Simulation summary

compound, system, theory, remark, reaction energy from the separated reactants to the adsorbed products [eV]
a-HfO2 with a surface OH coverage of 6.7 per nm², "reaction MoO2Cl2 → MoO2Cl* + Cl* at a full inhibitor layer of 3-hexyne (bound by hexyne + H* → C6H11*; 2.5 per nm²), less one molecule per cell,, 1.19 nm² cell", optB88-vdW//r2SCAN+rVV10, not checked against measurements; in the adsorbed product the ligand only bridges to the surface; one patch of a glass that a learned potential made, -1.60